1. ordered Ga0.5Al0.5P0.5Sb0.5 (R3m), (11-20) surface, 8.2 Å slab: revPBE+D3(BJ) electron affinity 4.0 eV
2. AlGa2PAs2 (P1): GFN1-xTB (tight binding) longitudinal wave velocity of the polycrystalline aggregate 4.280 km/s, transverse elastic wave velocity in the polycrystal 2.431 km/s, θ_D from elastic constants 283.8 K